DFT results

CuInSeS (Cc) (P1-type order, 67% pairs of dissimilar atoms) was studied in DFT (PBEsol), where its cell volume per atom equals 22.3 Å3/atom.

zinc-blende ZnPo was studied in PBEsol+SOC, where its formation energy equals -0.07 eV per atom.

Sn2Si4GeC (Pm) (at 3 GPa) was studied in DFT (r2SCAN), where its cell volume per atom equals 20.2 Å3/atom.

Within rev-vdW-DF2, AsS$_2$ (C2/m) (+2% [010] uniaxial strain, lateral dimensions fixed) is found to have a direction-averaged hole mass m$_h$ (harmonic mean) of 0.441 m₀, a ΔE vs. the undeformed cell of 2.316 meV/atom and a uniaxial stress (+ tensile, − compressive) of 1.648 GPa.

Within DFT (PBEsol), Ta$_2$O$_5$ (tantalum(V) oxide) (Cmmm) (initial symmetry P2/m) is found to have a computed VBM–CBM gap of 2.10 eV. When Ta2O5 (phase not stated) is measured, the band gap is 4.2 eV (300 K).

Within MS-PBEl, WHf$_2$SSe$_5$ (Cm) (lattice parameters set to VHf$_2$SSe$_5$ values) is found to have a near-Fermi-level density of states (DOS, window half-width ≈ 0.2 eV) of 0.491 states/eV per atom.

CoAg$_2$Sb$_8$ (P$\bar{1}$) was studied in BEEF-vdW, where its computed VBM–CBM gap equals 0.00 eV.

Within PBEsol+DMFT, TiTe$_3$ (titanium tritelluride) (P4/mmm) is found to have a maximum dynamically screened moment of a d shell in the paramagnetic state of 1.888 μ_B, a highest instantaneous on-site magnetic moment of the d electrons of 2.139 μ_B and an effective mass enhancement of 5.178.

Within hybrid DFT (HSE06), TaVP$_2$O$_{10}$ (P4mm) (at 6 GPa) is found to have a computed VBM–CBM gap of 2.87 eV.

Within MS-PBEl, FeCoPd$_6$ (P4/mmm) is found to have a magnetization M of 0.93 μB per atom.

Within HSE06+D3(BJ), Bi6S2Se2Te5 (C2/m) is found to have a computed VBM–CBM gap of 0.94 eV.

Within PET-OMat-S (machine-learned potential), Y$_2$WCo$_2$ (Immm) is found to have a bulk modulus B$_0$ of 109 GPa.